Calculated properties

- (010)-oriented orthorhombic Ti2VSi3 surface (Amm2), film thickness 7.5 Å: DFT-r2SCAN surface energy γ 2.15 J m-2
- (010)-oriented monoclinic CaBiO3 surface (P2_1/c), film thickness 6.0 Å: HISS (remark: doubtful: it includes the strain energy of another functional's geometry) surface energy γ 0.81 J m-2
- LaYP2 (R-3m), (10-10) surface, 10.6 Å film: DFT-r2SCAN surface energy γ 1.73 J m-2
- (100)-oriented tetragonal Si4CGe3 surface (I-42m), film thickness 13.1 Å: DFT-PBEsol surface energy γ 1.39 J m-2